| Compound | Symmetry | Case | Theory | Remark | Result |
|---|---|---|---|---|---|
| ordered Hf0.75Zr0.25N(11-20) surface | R-3m, #166 | d_slab = 8.0 Å | PET-MAD-S 1.6 (machine-learned potential) | - | surface energy 2.82 J/m2 |
| Zr3TiC4 | Pm-3m | neutral Zr vacancy, 32-atom cell | LDA | - | density of states within about 0.4 eV of the Fermi level 0.265 states/eV per atom |
| alpha-GeSe | Pnma, #62 | 2D form, 1L nanosheet | PET-OMAD-S (machine-learned potential) | doubtful: it includes the strain energy of another functional's geometry | formation energy -0.17 eV/atom |
| GaS | - | 2D form | PBE | - | electron affinity 3.35 eV |